compound, case, method, remark, result
"aqueous conversion of [HfCl(OH)3(H2O)2] (distorted octahedral, singlet) to [HfCl(OH)3(H2O)3] (capped octahedral, singlet)", H₂O(l) used to balance the equation, ωB97M-V/SMD//B3LYP-D4 with no outer waters, not checked against measurements, standard Gibbs energy change at 25 °C 23.6 kJ/mol
Ni-doped Rh Σ5 (310)[001] symmetric tilt grain boundary (fcc), "replacing rhodium 0.6 Å from the grain-boundary plane, one solute atom for every 0.91 nm²", r2SCAN, this method missed its lab check, segregation energy from a substitutional site in bulk Rh (negative if bound) -0.06 eV